{"formula": "IrCp(CO)2/H2 thermal ALD process for Ir on Ir(211)", "case": "doses: 10 Pa for 2 s then 100 Pa for 10 s, with 5 s purges", "xc": "a mean-field microkinetic model on r2SCAN+rVV10//rev-vdW-DF2 (worse than guessing on published processes)", "remark": "this model missed its lab check; every site acts as a step edge in the model; the precursor already loosens a ligand as it lands; the model has no sink for the precursor's carbon, so any that stays limits growth; no growth of Ir; that may be false, as this functional puts deposition too far uphill; not yet steady", "net Ir growth per cycle (200 °C) [atoms/nm²]": 0.15}